Calculated properties

orthorhombic H (space group Cmmm, orthorhombic), under +0.75% shear between [010] and [100]; LDA (remark: doubtful: this method may have relaxed the cell to another structure than the given one); mean electron effective mass: 0.48 electron masses